Computed values

K3Ag2PbF9 (P-3m1) | DFT (r2SCAN) | total magnetic moment per atom: 0.00 Bohr magnetons per atom
C8H24AlGe2P (P-1) | r²SCAN+rVV10 | E_form: -0.17 eV atom⁻¹
Co2Ni2Ga (R-3m) | DFT (r2SCAN) | imaginary part of the dielectric constant due to interband transitions at 0.5 eV: 61 | imaginary part of the dielectric constant due to interband transitions at 0.75 eV: 58 | imaginary part of the dielectric constant due to interband transitions at 1 eV: 55 | imaginary part of the dielectric constant due to interband transitions at 1.25 eV: 46 | imaginary part of the dielectric constant due to interband transitions at 1.5 eV: 31 | imaginary part of the dielectric constant due to interband transitions at 2 eV: 19
Sr2BiFeO6 (P21/c) | DFT (r2SCAN) | average spin moment ms per Fe site including the moments it induces: 4.8 μ_B